First-principles data

We ran r2SCAN on a near-interface Si dangling-bond defect (three C neighbors) in the polar-face SiO2/4H-SiC stack after substitution of Sb for the undercoordinated atom (0.8 Å into the 4H-SiC from interface 1, the Si face, (0001), of 4H-SiC against SiO2) (remark: one site in one model; shallow levels aren't counted) and found that its stable charge state in the p-type limit (EF at the top of the 4H-SiC valence band) is 1 e and its equilibrium defect charge with EF aligned to the bottom of the conduction band of 4H-SiC is 0.00 e.